{"formula": "Mn3Ga2Al", "sg": "Cmmm", "case": "(100) surface, 3.8 Å film", "xc": "DFT (r2SCAN)", "surface energy [J/m²]": 1.33}
{"formula": "ZrNbTe4", "sg": "C2/m", "xc": "HSE06+D3(BJ)", "density of states within about 0.4 eV of the Fermi level [states/eV per atom]": 0.446}
{"formula": "CuGa₂AsSe₂", "sg": "Cmc2₁", "case": "(010) surface plane, 6.8 Å thick film", "xc": "HSEsol", "theoretical smallest direct gap [eV]": 1.885}
{"formula": "Ca₂Pd₃Sb (calcium palladium antimonide)", "sg": "P6₃/mmc", "case": "(101̄0) surface plane, 4.8 Å thick film", "xc": "DFT-PBEsol", "surface energy [J/m²]": 1.11}
{"formula": "Zr₂PtGe (zirconium platinum germanide)", "case": "thin (010)-oriented layer, roughly 8 angstroms thick, using the ordered phase's crystallographic axes, outermost platinum atoms replaced by silver", "xc": "hybrid DFT (HSE06)", "work function [eV]": 3.62}
{"formula": "Mn-Fe-Co compound Mn₃Fe₂Co₂", "sg": "R3̄m", "case": "(112̄0) surface plane, 3.6 Å thick film", "xc": "hybrid DFT (HSE06)", "theoretical band gap [eV]": 0.00}
{"formula": "Ca2Au2Cu", "sg": "Immm", "xc": "hybrid DFT (HSE06)", "remark": "doubtful: it includes the strain energy of another functional's geometry", "formation energy [eV per atom]": -0.54}
{"formula": "iridium(III) sulfide (Ir₂S₃)", "sg": "Pbcn", "case": "(010) surface plane, 9.0 Å thick film", "xc": "N12-SX", "theoretical band gap [eV]": 0.64}
{"formula": "K₃Au₃As₂ (potassium gold arsenide)", "sg": "R3̄m", "xc": "DFT (r2SCAN)", "elastic constant C44 [GPa]": 11.01, "Poisson's ratio (Hill average)": 0.329, "longitudinal speed of sound in a polycrystal [km/s]": 2.459, "transverse speed of sound in a polycrystal [km/s]": 1.240, "elastic Debye temperature [K]": 136.8}
{"formula": "Cs₃Rb₂AuSb₂ (cesium rubidium gold antimonide)", "sg": "R3̄m", "xc": "DFT-PBEsol", "formation energy [eV per atom]": -0.47}
{"formula": "Sc-Ir-Ag compound Sc₆IrAg₅", "sg": "C2/m", "case": "neutral V(Ag) (site 1 of 3), 36-atom supercell", "xc": "HISS", "density of states within about 0.4 eV of the Fermi level [states/eV per atom]": 0.526}
{"formula": "Ti-Rh compound Ti₂Rh", "sg": "I4/mmm", "case": "(110) surface plane, 4.3 Å thick film", "xc": "OFR2", "work function [eV]": 4.12}